the gas-phase dissociative electron attachment e⁻ + AsMe2(NEt2) → AsMe(NEt2)⁻ + CH3 was studied in PBE0-D3(BJ)//ωB97X-D3(BJ) (remark: not checked against measurements), where its thermochemical threshold at 0 K equals 1.88 eV.
Within B2GP-PLYP-D3(BJ)//ωB97X-D3(BJ), the gas-phase dissociative electron attachment e⁻ + MnCp(CO)2(OH2) → MnCp(CO)(OH2)⁻ (as loosely held pieces) + CO (remark: not checked against measurements; the double hybrid and the other functionals disagree) is found to have a thermochemical threshold at 0 K of 1.95 eV.
Within ωB97M-V//ωB97X-D3(BJ), the gas-phase ion-pair formation e⁻ + P(OH)(OiPr)2 → P(OH)(OiPr)⁺ + OiPr⁻ + e⁻ (remark: not checked against measurements) is found to have a thermochemical threshold at 0 K of 8.72 eV.
the gas-phase dissociative electron attachment e⁻ + ScEt3 → ScEt2⁻ + C2H5 was studied in ωB97M-V//ωB97X-D3(BJ) (remark: not checked against measurements), where its thermochemical threshold at 0 K equals 2.16 eV.